Simulation summary

Within r2SCAN, Al₆B₁₉O₃₀N₅ (space group R3m, No. 160) is found to have a formation energy from the elements of -2.55 eV per atom.
TaTe₂ (space group R3m, No. 160) was studied in r2SCAN+rVV10, where its formation energy from the elements equals -0.41 eV per atom.
SeO₂ (space group Ama2, No. 40) was studied in r2SCAN+D4, where its formation energy from the elements equals -0.73 eV per atom. As measured, SeO2 (P42/mbc) has a formation enthalpy of -230 kJ/mol, or -0.795 eV/atom (298 K).
Within r2SCAN, ScTiTaO₆ (space group P4₂nm, No. 102) is found to have a formation energy from the elements of -3.40 eV per atom.